First-principles data

Calculations on BiFe3O6 in Pna21 with r2SCAN+U+rVV10 yield an E_form of -1.5 eV per atom.